First-principles data

HSE06 hybrid DFT predicts that Al on Zn's site next to Cl on S's site in zinc-blende ZnS (space group F-43m) (remark: Al_Zn–Cl_S(+2) is lower with its parts further apart; the host may rearrange around Al_Zn–Cl_S(0)) has an E(0/2+) - E_VBM of 2.69 eV and an E_CBM - E(0/2+) of 0.69 eV. r²SCAN with HSE06 band edges predicts that a vacant strontium site in Sr3Ga3SbSi2O14 (space group P321) has an E(2-/-) - E_VBM of 2.00 eV and an E_CBM - E(2-/-) of 3.51 eV. HSE06 hybrid DFT gives carbon replacing oxygen in wollastonite-2M (CaSiO3) (4e site (0.27, 0.12, 0.39)) an E(3+/4+) - E_VBM of 1.30 eV, an E_CBM - E(3+/4+) of 5.41 eV, an E(0/+) - E_VBM of 2.85 eV, an E_CBM - E(0/+) of 3.86 eV, an E(-/0) - E_VBM of 3.89 eV and an E_CBM - E(-/0) of 2.81 eV. r²SCAN with HSE06 band edges predicts that interstitial Ti in PbTiO3 (space group C2/c) (remark: further charges may be stable) has an E(3+/4+) - E_VBM of 2.49 eV, an E_CBM - E(3+/4+) of 1.36 eV, an E(2+/3+) - E_VBM of 2.98 eV, an E_CBM - E(2+/3+) of 0.87 eV, an E(+/2+) - E_VBM of 3.23 eV and an E_CBM - E(+/2+) of 0.62 eV. r²SCAN with HSE06 band edges predicts that As vacancy in Be2Ge2As3P (space group C2) (site 2a at 0 0.77 0) has an E(0/+) - E_VBM of 0.47 eV, an E_CBM - E(0/+) of 0.85 eV, an E(-/0) - E_VBM of 0.81 eV and an E_CBM - E(-/0) of 0.51 eV. PBE0 predicts that an aluminum–zirconium defect pair (Al_Hf–Zr_Hf) in polar orthorhombic HfO2 (space group Pca2_1) has an E(0/+) - E_VBM of 0.86 eV and an E(-/0) - E_VBM of 1.39 eV. DD-RSH-CAM gives antisite oxygen on the selenium sublattice in La2O2Se (space group P-3m1) an E(-/0) - E_VBM of 3.63 eV and an E_CBM - E(-/0) of 0.30 eV. r²SCAN+rVV10 with HSE06 band edges predicts that interstitial S in Ba2TiS4 (space group Pnma) has an E(0/2+) - E_VBM of 0.45 eV, an E_CBM - E(0/2+) of 2.51 eV, an E(2-/0) - E_VBM of 2.54 eV and an E_CBM - E(2-/0) of 0.42 eV. HSE06 hybrid DFT gives a vacant selenium site in SrCa2Se3 (space group P-3m1) (site 1b, x/a = 0, y/b = 0, z/c = 0.5) (remark: further charges may be stable) an E(+/2+) - E_VBM of 1.51 eV, an E_CBM - E(+/2+) of 1.46 eV, an E(0/+) - E_VBM of 2.43 eV and an E_CBM - E(0/+) of 0.54 eV. r²SCAN+rVV10 with HSE06 band edges gives a vacant arsenic site in As2Se3 (space group Pnma) (multiplicity 4, Wyckoff letter c, fractional position 0.05, 0.25, 0.17) (remark: The perfect crystal gains by a distortion that a defect or a carrier set off in another calculation, so it is probably unstable at 0 K, and these numbers are for the undistorted form) an E(3-/+) - E_VBM of 0.59 eV and an E_CBM - E(3-/+) of 0.69 eV. r²SCAN with HSE06 band edges predicts that the arsenic self-interstitial in Cu3AsS4 (space group Pmn2_1) (remark: further charges may be stable) has an E(-/+) - E_VBM of 0.33 eV and an E_CBM - E(-/+) of 0.61 eV. HSE06 hybrid DFT gives Dy vacancy in DyMoO4Cl (space group C2/m) (remark: 4f levels left out) an E(2-/-) - E_VBM of 2.15 eV, an E_CBM - E(2-/-) of 1.65 eV, an E(3-/2-) - E_VBM of 2.32 eV and an E_CBM - E(3-/2-) of 1.49 eV. HSE06 hybrid DFT gives Sc on Sr's site in Sr3ScP3 (space group P21/c) (site 4e at 0.31 0.74 0.79) (remark: further charges may be stable) an E(0/+) - E_VBM of 1.93 eV and an E_CBM - E(0/+) of 0.42 eV. HSE06 hybrid DFT predicts that Li on Zn's site next to Mg on Zn's site in wurtzite ZnO (space group P63mc) has an E(-/0) - E_VBM of 0.14 eV and an E_CBM - E(-/0) of 2.39 eV. DD-RSH-CAM gives a vacant sulfur site in Mg4Te3S (space group Pmn2_1) (remark: further charges may be stable) an E(0/2+) - E_VBM of 1.82 eV, an E_CBM - E(0/2+) of 2.21 eV, an E(-/0) - E_VBM of 3.47 eV and an E_CBM - E(-/0) of 0.56 eV. HSE06 hybrid DFT gives a vacant oxygen site in Hf2ON2 (space group I4/mmm) (remark: further charges may be stable) an E(0/+) - E_VBM of 1.68 eV and an E_CBM - E(0/+) of 1.35 eV.